Calculated properties

r²SCAN predicts that tetragonal Co2RhIr [P4mm] has a magnitude of the spin contribution to the cobalt magnetic moment in the presence of SOC of 2.07 μB, a magnitude of the spin contribution to the rhodium magnetic moment in the presence of SOC of 0.46 μB and a magnitude of the spin contribution to the iridium magnetic moment in the presence of SOC of 0.35 μB.
r²SCAN+rVV10 gives monoclinic Cu2MnSnTeSe3 [Cm] a magnitude of the spin contribution to the manganese magnetic moment in the presence of SOC of 4.23 μB.
r²SCAN+U gives Ca2WMoO6 [C2/m] a magnitude of the spin contribution to the tungsten magnetic moment in the presence of SOC of 0.36 μB, a magnitude of the spin contribution to the molybdenum magnetic moment in the presence of SOC of 1.64 μB and a total spin mag. moment incl. SO coupling of 2.02 μB per formula unit.
r²SCAN predicts that tetragonal MnNiIrGa [I-4m2] has a magnitude of the spin contribution to the manganese magnetic moment in the presence of SOC of 3.65 μB.
r²SCAN+U gives tetragonal TlBa2CuHgO5 [I4mm] a magnitude of the spin contribution to the copper magnetic moment in the presence of SOC of 0.48 μB.
r²SCAN+U predicts that tetragonal Ce4PuO10 [I4/mmm] has a magnitude of the spin contribution to the plutonium magnetic moment in the presence of SOC of 3.46 μB.
r²SCAN+U predicts that triclinic Mn2SnV3(PO4)6 [P1] has a magnitude of the spin contribution to the manganese magnetic moment in the presence of SOC of 4.31 μB.
r²SCAN+U predicts that Li2Ni3SbO8 [R-3] has a magnitude of the spin contribution to the nickel magnetic moment in the presence of SOC of 0.98 μB and a total spin mag. moment incl. SO coupling of 3.00 μB per formula unit.
r²SCAN predicts that orthorhombic CuInPuS3 [Cmcm] has a magnitude of the spin contribution to the plutonium magnetic moment in the presence of SOC of 3.93 μB.
r²SCAN gives trigonal KRuIrO6 [P312] a magnitude of the spin contribution to the ruthenium magnetic moment in the presence of SOC of 1.14 μB, a magnitude of the spin contribution to the iridium magnetic moment in the presence of SOC of 0.75 μB and a total spin mag. moment incl. SO coupling of 0.19 μB per formula unit.
r²SCAN predicts that tetragonal NpCuPO [P4/nmm] has a magnitude of the spin contribution to the neptunium magnetic moment in the presence of SOC of 2.64 μB.
r²SCAN predicts that monoclinic Li3Rh2NpSe6 [C2/m] has a magnitude of the spin contribution to the neptunium magnetic moment in the presence of SOC of 3.35 μB.
r²SCAN gives tetragonal CoPd9Au2 [P4/mmm] a magnitude of the spin contribution to the cobalt magnetic moment in the presence of SOC of 2.35 μB and a total spin mag. moment incl. SO coupling of 4.44 μB per formula unit.
r²SCAN predicts that tetragonal MgMoPt6 [P4/mmm] has a magnitude of the spin contribution to the molybdenum magnetic moment in the presence of SOC of 0.51 μB.
r²SCAN+rVV10 predicts that tetragonal Hg2NbCl5 [I4mm] has a magnitude of the spin contribution to the niobium magnetic moment in the presence of SOC of 0.25 μB.
r²SCAN+rVV10 gives Rb2LiEuI6 [Fm-3m] a magnitude of the spin contribution to the europium magnetic moment in the presence of SOC of 6.44 μB and a total spin mag. moment incl. SO coupling of 6.15 μB per formula unit.